Calculated properties

GeSi5 [P2/c], +2% equibiaxial strain in (001); r2SCAN meta-GGA; mean electron effective mass: 0.28 m_e
Br4C4S3 [P-1], under an applied pressure of 1 GPa; GLLB-SC (remark: doubtful); mean electron effective mass: 1.59 m_e
BrCl2I [P-1]; r2SCAN+D4; mean electron effective mass: 0.61 m_e
HOY [F-43m], lattice fixed to that of LaOH; HSEsol; mean electron effective mass: 0.63 m_e